With optB88-vdW//r²SCAN+rVV10, we obtain for the reaction N-H* + HfCl4 → N-HfCl3* + HCl on aminated monoclinic HfO2(001) surface with 3.8 NH2 and 3.8 OH groups per nm² (all in bridging sites) (1.06 nm² surface unit cell) (remark: not checked against measurements; the slab has a lower form) a ΔE, separated reactants → adsorbed products of -1.18 eV, a ΔE, separated reactants → separated products of -0.77 eV and a desorption energy of the gaseous by-product of 0.40 eV. Calculations on the reaction Ge-H* + SiHCl3 → Ge-SiHCl2* + HCl on Ge(100)-(2×1):H with one H per dimer atom (1.28 nm² surface unit cell) with optB88-vdW//r²SCAN+rVV10 (remark: not checked against measurements) yield a ΔE, separated reactants → adsorbed products of 0.07 eV, a ΔE, separated reactants → separated products of 0.31 eV and a desorption energy of the gaseous by-product of 0.23 eV. Calculations on the reaction O-H* + HfCp(NMe2)3 → O-Hf(C5H5)(NMe2)2* + HNMe2 (HfCp(NMe2)3 = (cyclopentadienyl)tris(dimethylamido)hafnium) on amorphous InGaZnO4 with 6.9 OH per nm² (1.16 nm² cell) with HSE06-D3(BJ)//r²SCAN+rVV10 (remark: not checked against measurements; one patch of a glass that a learned potential made; the slab has a lower form) yield a ΔE, separated reactants → adsorbed products of -2.33 eV, a ΔE, separated reactants → separated products of -1.82 eV and a desorption energy of the gaseous by-product of 0.50 eV. With r²SCAN+rVV10, we obtain for the reaction O-H* + Ru(tmm)(CO)3 → O-Ru(CO)3(tmm·H)* (Ru(tmm)(CO)3 = tricarbonyl(trimethylenemethane)ruthenium) at a full inhibitor layer of aniline (bound by aniline + OH* → C6H6N* + H2O; 2.7 per nm²) on amorphous MoO3 with 4.1 OH/nm² (model of the native oxide on Mo) (1.46 nm² surface unit cell) (remark: not checked against measurements; a structure isn't fully relaxed; a surface atom is drawn up, over an unknown barrier; one patch of a glass that a learned potential made) a ΔE, separated reactants → adsorbed products of 0.10 eV. Calculations on the reaction [C6H6N]* + HfCl4 → Cl* + [C6H6N]HfCl3 at a full inhibitor layer of aniline (bound by aniline + OH* → C6H6N* + H2O; 3.3 per nm²) on (0001)-oriented hexagonal La2O3 with a hydroxyl-terminated surface carrying 10.0 OH sites per nm² (1.20 nm² surface unit cell) with rev-vdW-DF2//r²SCAN+rVV10 (remark: not checked against measurements; in the adsorbed product the ligand only bridges to the surface; other bonds change too; the slab has a lower form; the surface has many forms, and lower ones may exist) yield a ΔE, separated reactants → adsorbed products of -1.01 eV. Calculations on the reaction N-H* + Cu(dmap)2 → N-Cu(dmap)* + Hdmap (Cu(dmap)2 = bis(1-dimethylamino-2-propoxo)copper) on a-Si3N4 slab terminated by NH2 (4.3 nm⁻²) and NH (4.3 nm⁻²) (2.33 nm² surface unit cell) with rev-vdW-DF2//r²SCAN+rVV10 (remark: not checked against measurements; its edge-sharing tetrahedra may be unusually reactive; one patch of a glass that a learned potential made; the slab has a lower form) yield a ΔE, separated reactants → adsorbed products of -0.67 eV, a ΔE, separated reactants → separated products of 0.26 eV and a desorption energy of the gaseous by-product of 0.93 eV. Calculations on the reaction Ru(tmm)(CO)3 → Ru(tmm)(CO)2* + CO* (Ru(tmm)(CO)3 = tricarbonyl(trimethylenemethane)ruthenium) at a full inhibitor layer of benzenethiol (bound by PhSH → C6H5S* + ½ H2; 1.9 per nm²), less one molecule per cell, on bare Ru(0001) (1.57 nm² cell) with r²SCAN+rVV10 (remark: not checked against measurements; the inhibitors move aside, over an unknown barrier) yield a ΔE, separated reactants → adsorbed products of -3.83 eV. With rev-vdW-DF2//r²SCAN+rVV10, we obtain for the reaction [C4H9S]* + CoCp(CO)2 → [C4H9S]Co(C5H5)(CO)* + CO (CoCp(CO)2 = dicarbonyl(cyclopentadienyl)cobalt) at a full inhibitor layer of butanethiol (bound by BuSH → C4H9S* + ½ H2; 6.1 per nm²), less one molecule per cell, on bare Cu(111) slab (1.48 nm² surface unit cell) (remark: not checked against measurements) a ΔE, separated reactants → adsorbed products of 1.71 eV and a ΔE, separated reactants → separated products of 1.53 eV. Calculations on the reaction MoCl5 → MoCl4* + Cl* at a full inhibitor layer of butanal (bound by butanal → C4H7O* + ½ H2; 6.1 per nm²) on bare Co(0001) slab (1.47 nm² surface unit cell) with rev-vdW-DF2//r²SCAN+rVV10 (remark: not checked against measurements; a product has no bond to the surface, and might desorb; the inhibitors move aside, over an unknown barrier) yield a ΔE, separated reactants → adsorbed products of -0.72 eV. Calculations on the reaction Hf(NMe2)4 → C8H23HfN4* + H* (by C-H scission, on the surface's metal atoms; Hf(NMe2)4 = tetrakis(dimethylamido)hafnium) at a full inhibitor layer of aniline (bound by aniline → C6H6N* + ½ H2; 3.9 per nm²) on bare cubic TaN(100), distorted (1.54 nm² surface unit cell) with rev-vdW-DF2//r²SCAN+rVV10 (remark: not checked against measurements; a product has no bond to the surface, and might desorb; its electronic state is in doubt; the ideal slab's distortion is peculiar to this cell) yield a ΔE, separated reactants → adsorbed products of -0.09 eV. Calculations on the reaction MoCl5 → MoCl5* (between the inhibitors) at a full inhibitor layer of 1-octanethiol (bound by OctSH → C8H17S* + ½ H2; 6.1 per nm²), less one molecule per cell, on bare W(110) slab (1.48 nm² surface unit cell) with r²SCAN+rVV10 (remark: not checked against measurements; the inhibitors move aside, over an unknown barrier) yield a ΔE, separated reactants → adsorbed products of -4.24 eV. With optB88-vdW//r²SCAN+rVV10, we obtain for the reaction Mo(PhEt)2 → MoC8H10(H)* + C8H10* (addition of the surface's O-H to its PhEt ligand and its Mo, with what it took from the surface in brackets, in which further bonds part too; Mo(PhEt)2 = bis(ethylbenzene)molybdenum) on O-terminated TiN(111) with 1 ML O on the sites of the next N layer and H on 1/3 of the O atoms (1.62 nm² surface unit cell) (remark: not checked against measurements) an adsorbed-product state energy with respect to the isolated reactants (with annealing of the surface) of -1.73 eV.